Computed values

Compound; Space group; Theory; G [GPa]; Modulus of elasticity [GPa]
Ti₃ZnN; Cmcm, No. 63; r2SCAN meta-GGA; 106; 262
Ba₂MnO₃; C2/c, No. 15; r2SCAN meta-GGA; 40; 103
MgBe2Se3; Cmc21; r2SCAN meta-GGA; 36; 91
YTiB₄; P6/mmm, No. 191; r2SCAN meta-GGA; 213; 475
LiScSe2; R-3m; r2SCAN+rVV10; 34.7; 85
Cr₃MoO₆; R3, No. 146; r2SCAN+U+rVV10; 102; 267
Cu₄TiS₄; I4̄2m, No. 121; r2SCAN+rVV10; 40; 104
V3Co3Ga2; Pn-3m; r2SCAN meta-GGA; 98; 251
ThNi₂In₂; P2₁/m, No. 11; r2SCAN meta-GGA; 29.7; 81.4
CuGaSnS₄; Imma, No. 74; r2SCAN+rVV10; 40; 103
Sr2ZnN2; I4/mmm; r2SCAN+rVV10; 39; 99
PdPt₃; I4/mmm, No. 139; r2SCAN meta-GGA; 61; 168